[DFT (PBEsol)] ilmenite-type TaLiO3: elastic stiffness coefficient c44 = 18.54 GPa, maximum phonon frequency at Γ (simulation cell) = 776.5 1/cm, νH = 0.315, polycrystalline longitudinal sound velocity = 4.472 km s⁻¹, isotropic aggregate VS = 2.324 km s⁻¹, Debye temperature derived from elastic moduli = 346.8 K [measured: TaLiO3 (R3c): longitudinal speed of sound = 6.19 km/s (acoustic velocity for backward Brillouin scattering), Debye temperature = 504 K (from elastic constants, tantalum-rich crystal); TaLiO3 (trigonal, R3c): Poisson's ratio = 0.207 (298 K, Hill average of single-crystal elastic constants), transverse speed of sound = 3.514 km/s (298 K, Hill average of measured adiabatic single-crystal elastic constants)]
[MACE-MPA-0+D3(BJ) (machine-learned potential)] InGaAl2Sb4 (space group P-4m2): elastic stiffness coefficient c44 = 31.81 GPa
[SevenNet-0 (machine-learned potential)] Ga5P4Sb (space group I-4m2, No. 119): elastic stiffness coefficient c44 = 27.48 GPa
[PBE+D3(BJ)] beta-MgCl2 (space group P-3m1, No. 164): elastic stiffness coefficient c44 = 5.03 GPa, νH = 0.256
[SevenNet-l3i5 (machine-learned potential)] TiMoN2 (space group P-6m2): elastic stiffness coefficient c44 = 56.46 GPa, νH = 0.336, polycrystalline longitudinal sound velocity = 7.625 km s⁻¹, isotropic aggregate VS = 3.793 km s⁻¹, Debye temperature derived from elastic moduli = 584.1 K
[PET-OMat-S (machine-learned potential)] Fe2SeTe (space group P-6m2, No. 187): elastic stiffness coefficient c44 = 13.08 GPa, νH = 0.375, polycrystalline longitudinal sound velocity = 3.348 km s⁻¹, isotropic aggregate VS = 1.496 km s⁻¹, Debye temperature derived from elastic moduli = 191.6 K
[DFT (PBEsol)] Al4ZnMgO8 (space group F-43m, No. 216): elastic stiffness coefficient c44 = 140.8 GPa
[SevenNet-l3i5+D3(BJ) (machine-learned potential)] TaNaO3 (space group R3c, No. 161) (remark: doubtful: the cell is unstable against strain in DFT): elastic stiffness coefficient c44 = 22.53 GPa, νH = 0.344, polycrystalline longitudinal sound velocity = 5.388 km s⁻¹, isotropic aggregate VS = 2.630 km s⁻¹, Debye temperature derived from elastic moduli = 384.6 K
[DFT (PBE)] TlSe-type InTlTe2: elastic stiffness coefficient c44 = 10.57 GPa, νH = 0.267, polycrystalline longitudinal sound velocity = 2.208 km s⁻¹, isotropic aggregate VS = 1.244 km s⁻¹, Debye temperature derived from elastic moduli = 126.3 K [measured: Debye temperature = 148 K (TlSe type)]
[Stillinger-Weber (force field)] Cd2STe (space group P-4m2, No. 115): elastic stiffness coefficient c44 = 32.55 GPa, νH = 0.272, polycrystalline longitudinal sound velocity = 3.917 km s⁻¹, isotropic aggregate VS = 2.193 km s⁻¹, Debye temperature derived from elastic moduli = 236.2 K
[PET-OMat-S (machine-learned potential)] MoTiSi2 (space group P-6m2, No. 187): elastic stiffness coefficient c44 = 145.7 GPa, νH = 0.289, polycrystalline longitudinal sound velocity = 6.905 km s⁻¹, isotropic aggregate VS = 3.761 km s⁻¹, Debye temperature derived from elastic moduli = 506.4 K
[MACE-MPA-0 (machine-learned potential)] ZnCuSe2 (space group R3m, No. 160): elastic stiffness coefficient c44 = 14.98 GPa, νH = 0.355, polycrystalline longitudinal sound velocity = 3.860 km s⁻¹, isotropic aggregate VS = 1.830 km s⁻¹, Debye temperature derived from elastic moduli = 217.1 K
[SevenNet-0 (machine-learned potential)] AlBAsSb (space group R3m, No. 160) (remark: doubtful: it relaxed to a cell whose proportions differ from the given one's by over 8%): elastic stiffness coefficient c44 = 21.70 GPa, νH = 0.386, theoretical Vickers hardness (Hv, empirical model) = 2.634 GPa, polycrystalline longitudinal sound velocity = 4.404 km s⁻¹, isotropic aggregate VS = 1.901 km s⁻¹, Debye temperature derived from elastic moduli = 234.9 K
[Stillinger-Weber (force field)] Cd2HgSeTe2 (space group P3m1): elastic stiffness coefficient c44 = 18.41 GPa, νH = 0.306, polycrystalline longitudinal sound velocity = 3.320 km s⁻¹, isotropic aggregate VS = 1.755 km s⁻¹, Debye temperature derived from elastic moduli = 184.6 K
[SevenNet-l3i5 (machine-learned potential)] MgSnAs2 (space group R3m): elastic stiffness coefficient c44 = 10.77 GPa
[PET-MAD-S 1.6 (machine-learned potential)] Ga6TaY (space group I4mm, No. 107) (remark: doubtful: it relaxed to a cell whose proportions differ from the given one's by over 8%): elastic stiffness coefficient c44 = 58.20 GPa, νH = 0.263, polycrystalline longitudinal sound velocity = 4.373 km s⁻¹, isotropic aggregate VS = 2.479 km s⁻¹, Debye temperature derived from elastic moduli = 314.0 K